At the r2SCAN on r2SCAN+rVV10 geometries level, a surface Ru atom (bonded to 9 Ru, and to O of the adsorbate; 1.2 Å below the adsorbate-free surface's top heavy atom) beside intact adsorbed O2 on 0.25 ML O(hcp)/Ru(0001)-(2×2) (areal coverage of 0.99 per square nanometer) (remark: at best metastable, as a reacted form is lower) shows a ground-state q_Bader(Ru) of 0.26 e and a final-state Bader charge of Ru, including the core-hole charge of -0.06 e.